First-principles data

Crystal	Symmetry	System	Functional	Remark	Cu–C bond-stretching force constant (4 nearest C neighbours) [eV/Å²]	Bond-stretching force constant k between Cu and its 5th through 10th closest C atoms [eV/Å²]
C	Fd-3m, #227	Cu_i center, defect charge of +1	r²SCAN	rough, as a distortion around the defect is nearly unstable	26.6	10.8